TiW2 (#139) by revPBE => volume per atom 16.3 Å3/atom
Sn6SSe3Te2 (#12) by PET-MAD-S 1.6 (machine-learned potential) => bulk modulus 44 GPa